| compound | symmetry | case | functional | ionization potential [eV] |
|---|---|---|---|---|
| GaAl4P4As | Imm2 | (100) surface, 7.8 Å film | mTASK | 6.0 |
| Al2Ga3InN6(100) slab | C2 | 14.4 Å film | LDA | 6.0 |
| La2OS2 | - | (010) film, about 8 Å thick (on the ordered crystal's own axes) | r2SCAN | 4.9 |
| Pd2S3 | Pmmn | 2D sheet, 2 layers | vdW-DF-cx | 4.8 |
| TiSrN2 | - | (100) thin film, about 10 Å thick, with Hf for the outermost Ti | LDA | 3.3 |
| ordered W0.5Mo0.5S2 | Cmm2 | 2D sheet, 4 layers | r2SCAN+rVV10 | 5.5 |
| TaCa2Na3O6(001) slab | Fddd | 14.6 Å film | r2SCAN+rVV10 | 3.9 |
| rubidium hydrosulfide(11-20) slab | R3m | 10.3 Å film | HSE06 | 5.3 |